Calculated properties

PBEsol predicts that the (10-10) facet of Pd$_{6}$Ge$_{2}$As (space group P-62m, #189) (17.8 Å film) has a surface energy of 1.5 J/m2.
rev-vdW-DF2 predicts that intermetallic Ta$_{2}$CrRu (space group Fm-3m, #225) has a density of states within about 0.4 eV of the Fermi level of 0.434 states/eV per atom.
HSE06 predicts that the (11-20) facet of manganese zinc gallium carbide Mn$_{4}$ZnGaC$_{2}$ (space group P-6m2, #187) (5.7 Å film) (remark: doubtful: it includes the strain energy of another functional's geometry) has a surface energy of 1.9 J/m2.
HSE06 gives Pd$_{7}$NiPtFeMn$_{2}$ (space group Cm, #8) a net magnetic moment of 1.3 μB/atom.
rev-vdW-DF2 predicts that ordered WSe$_{0.5}$Te$_{1.5}$ (space group P2/m, #10) has a hole mass (harmonic mean over directions) of 1.398 m_e.
PBEsol gives a neutral Al vacancy (next to 8 Ru) in Ru2RhAl3 (space group P4/mmm) (24-atom cell, from the pure elements) a formation energy of 4.7 eV.
HSEsol predicts that the (010) facet of NbSi$_{2}$C$_{3}$ (space group Imm2, #44) (9.7 Å film) (remark: doubtful: it includes the strain energy of another functional's geometry) has a surface energy of 1.9 J/m2.
PBEsol gives intermetallic Ag$_{3}$Cu$_{7}$ (space group P4mm, #99) a formation energy of 0.1 eV/atom.
r²SCAN predicts that intermetallic V$_{3}$Co$_{7}$ (space group C2/m, #12) has a density of states within about 0.4 eV of the Fermi level of 0.896 states/eV per atom.
r²SCAN predicts that a neutral vacant Ta site in intermetallic Ti$_{2}$TaSn (space group P4$_{2}$/mmc, #131) (32-atom cell) has a density of states within about 0.4 eV of the Fermi level of 1.249 states/eV per atom.
r²SCAN gives a neutral Sr vacancy in SrPd2In (space group P63/mmc) (32-atom cell) a density of states within about 0.4 eV of the Fermi level of 0.418 states/eV per atom.
r²SCAN predicts that Zn4C4PN7 (space group P1) has a mean electron effective mass of 1.32 m_e.
HSE06 predicts that the (110) surface of BaSr2CrF8 (space group P-1) (7.1 Å film) has a mean distance to the nearest neighbour of 2.227 Å, a distance between the film's outermost nuclei of 6.110 Å and a shortest distance between two atoms of 1.972 Å.
PBEsol predicts that the (11-20) facet of intermetallic Zr$_{2}$Ni$_{3}$CuGa$_{2}$ (space group P3m1, #156) (6.1 Å film) has a computed band gap of 0.0 eV.
optB88-vdW gives ordered ScPtGa$_{1.5}$Al$_{0.5}$ (space group Cm, #8) (remark: doubtful: it includes the strain energy of another functional's geometry) a formation energy of -0.9 eV/atom.
r²SCAN predicts that Mn substituting for Cr in YCr4Cu3O12 (space group Im-3) (1 in 8) (remark: doubtful) has a lattice constant a of 7.260 Å, a mean distance from the doped site to its 6 nearest neighbours of 1.906 Å and a change in volume per atom of 0.645 %.
HSE06 gives MoNa$_{2}$Cl$_{5}$F (space group Cm, #8) a computed band gap of 1.4 eV.
r2SCAN+rVV10 gives the (001) facet of cobalt vanadium oxide CoVO$_{4}$ (space group C2/m, #12) (11.8 Å film) a computed smallest direct gap of 0.623 eV.
N12 gives Al-site Sb in wurtzite aluminium nitride (1 in 36) (remark: doubtful: it includes the strain energy of another functional's geometry) a substitution energy of 6.4 eV.
HSE06 predicts that the (100) surface of K2LiScCl6 (space group I4/m) (13.8 Å film) has an electron affinity of 2.9 eV.
HSE06 gives As-site P in Rh$_{6}$SrGeAs$_{3}$ (space group P-6m2, #187) (1 in 9) a density of states within about 0.4 eV of the Fermi level of 0.343 states/eV per atom.
BEEF-vdW gives Ti-site Zr in intermetallic ScTiNi$_{4}$Al$_{2}$ (space group P4/mmm, #123) (1 in 4) a substitution energy of 0.1 eV.
r2SCAN+D3(BJ) gives beta-gallium monoselenide a lattice constant a of 3.755 Å and a lattice constant c of 16.18 Å. As measured, it has a = 3.755, c = 15.94 Å (hexagonal).
vdW-DF gives the (100) facet of intermetallic WPtCu (space group P4/nmm, #129) (6.9 Å film) (remark: doubtful: it includes the strain energy of another functional's geometry) a surface energy of 2.4 J/m2.